{"compound": "AlGe3MoN5", "space_group": "P-3m1", "method": "r2SCAN", "volume [Å³/atom]": 12.8}